Simulation summary

GaMg6NaO8 (P4/mmm) / DFT-HSE06 / calculated bandgap energy: 4.52 eV
Cu2S2SeSi (Imm2) / r2SCAN+rVV10 / calculated bandgap energy: 0.51 eV
Ag3Se3Sm (R-3) / DFT-HSE06 (remark: 4f levels left out) / calculated bandgap energy: 1.59 eV
AsHgLiO4 (Pnma) / DFT-HSE06 / calculated bandgap energy: 2.49 eV
Gd2HfO5 (Cmcm) / DFT-HSE06 / calculated bandgap energy: 5.44 eV
CsBi4Se7 (C2/m) / DFT-HSE06 / calculated bandgap energy: 1.40 eV
BeHg3S4 (I-42m) / HSE06+D3 / calculated bandgap energy: 1.48 eV
AuRhTa6 (Pm-3) / DFT-r2SCAN / calculated bandgap energy: 0.00 eV
Ir3Ni (I4/mmm), NSP calculation / DFT-r2SCAN / calculated bandgap energy: 0.00 eV
calcium hexafluoroplatinate (R-3) / DFT-HSE06 / calculated bandgap energy: 4.97 eV
Hf2PZr (Cmcm) / DFT-r2SCAN / calculated bandgap energy: 0.00 eV
PRhS (P2_13) / DFT-HSE06 / calculated bandgap energy: 2.25 eV
La5V3O7S6 (Pmmn) / DFT-HSE06 / calculated bandgap energy: 0.34 eV
Ca8Co7La8Nb8O48Pd (P1) / DFT-HSE06 / calculated bandgap energy: 2.77 eV
fluorite-type radium fluoride / DFT-HSE06 / calculated bandgap energy: 7.88 eV
Zr2BS (P63/mmc) / DFT-PBEsol / calculated bandgap energy: 0.00 eV
Fe10Si2Zr (Immm) / DFT-r2SCAN / calculated bandgap energy: 0.00 eV
Br16Ge5Mn3 (C2/m) / DFT-HSE06 / calculated bandgap energy: 3.44 eV
BiInTe (Pnma) / DFT-HSE06 / calculated bandgap energy: 0.96 eV
n = 3 Ruddlesden-Popper Ca4O10Ti3 / TASK / calculated bandgap energy: 3.25 eV
LiSCN (Pnma) / DFT-HSE06 / calculated bandgap energy: 4.82 eV
BaMg2Sb2 (P-3m1) / DFT-HSE06 / calculated bandgap energy: 1.36 eV
Ba2HfS4 (I4/mmm) / G0W0 with spin-orbit coupling / calculated bandgap energy: 2.08 eV
O16S15SeZn32 (I-4) / r2SCANh / calculated bandgap energy: 2.37 eV